MS0 run on YGa₃Al₂ (P3̄m1) (remark: doubtful: it includes the strain energy of another functional's geometry) finished: formation energy = -0.4 eV atom⁻¹
rMS-RPBEl run on HfCuSiAs (P4/nmm) (remark: doubtful: it includes the strain energy of another functional's geometry) finished: formation energy = -0.6 eV atom⁻¹
OFR2 run on Rb2Si2Se5 (C2/c) (remark: doubtful: it includes the strain energy of another functional's geometry) finished: formation energy = -0.9 eV atom⁻¹
rev-vdW-DF2 run on ordered GaTe₀.₆₂₅Se₀.₃₇₅ (Pm) finished: formation energy = -0.4 eV atom⁻¹
PET-OMat-S+D3(BJ) (machine-learned potential) run on Ag2CuPS4 (Aem2) finished: formation energy = -0.3 eV atom⁻¹
PET-MAD-S 1.6 (machine-learned potential) run on Nb₁₂CuPb₃ (Fm3̄) finished: formation energy = 0.0 eV atom⁻¹
DFT-LDA run on ZrSn₂Se₆ (P3̄1m), 2D sheet, 1-layer slab (remark: doubtful: it includes the strain energy of another functional's geometry) finished: formation energy = -0.5 eV atom⁻¹
SevenNet-l3i5 (machine-learned potential) run on Ti2Te5Se (Pm) (remark: doubtful: it includes the strain energy of another functional's geometry) finished: formation energy = -0.6 eV atom⁻¹
DFT (PBEsol) run on Tl2CSe2S (Cc) finished: formation energy = 0.1 eV atom⁻¹
DFT (r2SCAN) run on Ti₃Fe₃As₂P (P6̄) finished: formation energy = -0.7 eV atom⁻¹
optB88-vdW run on TaPtSe₂Te₂ (Pm) finished: formation energy = -0.4 eV atom⁻¹
hybrid DFT (HSE06) run on Ta₃Mo₅ (I4mm) (remark: doubtful: it includes the strain energy of another functional's geometry) finished: formation energy = -0.1 eV atom⁻¹
hybrid DFT (HSE06) run on TaVAl6 (P4/mmm) (remark: doubtful: it includes the strain energy of another functional's geometry) finished: formation energy = -0.4 eV atom⁻¹
rev-vdW-DF2 run on Ag₅Sn (R32) finished: formation energy = 0.0 eV atom⁻¹
DFT-LDA run on Ti₂SbTe₂ (R3̄m), 2D sheet, 1-layer slab (remark: doubtful: it includes the strain energy of another functional's geometry) finished: formation energy = -0.6 eV atom⁻¹
r²SCAN+rVV10 run on ordered Sn₀.₅Si₀.₅BiTe₃ (P31m) finished: formation energy = -0.2 eV atom⁻¹
PET-OMat-S (machine-learned potential) run on Nb₂IrS₆ (C2/m) (remark: doubtful: it includes the strain energy of another functional's geometry) finished: formation energy = -0.8 eV atom⁻¹
vdW-DF2 run on Hf₂ZrTaSe₈ (Pm), 2D sheet, 1-layer slab (remark: doubtful: it includes the strain energy of another functional's geometry) finished: formation energy = -1.1 eV atom⁻¹
BLYP run on Rh₂B (Pnnm) (remark: doubtful: it includes the strain energy of another functional's geometry) finished: formation energy = -0.2 eV atom⁻¹
vdW-DF-C09 run on NbV₂Ga₂ (C2/m) (remark: doubtful: it includes the strain energy of another functional's geometry) finished: formation energy = -0.2 eV atom⁻¹
hybrid DFT (HSE06) run on FeCo₄Pd₃Pt₃Cu (Pm) (remark: doubtful: the cell isn't fully relaxed) finished: formation energy = -0.4 eV atom⁻¹
hybrid DFT (HSE06) run on Be₂ZnTe₃ (Cc) finished: formation energy = -0.5 eV atom⁻¹
optB88-vdW run on BiSbSTe2 (Cm), sheet, 1 layer (remark: doubtful: it includes the strain energy of another functional's geometry) finished: formation energy = -0.2 eV atom⁻¹
PET-OMat-S (machine-learned potential) run on Sr4AuGa (P4/mmm) finished: formation energy = -0.4 eV atom⁻¹